{"compound": "monoclinic ordered PtSi0.25Ge0.75", "space_group": "Pm, #6", "method": "r2SCAN meta-GGA", "mean Si–neighbor distance (8 nearest neighbors) [Å]": 2.650, "mean Ge–neighbor distance (8 nearest neighbors) [Å]": 2.694}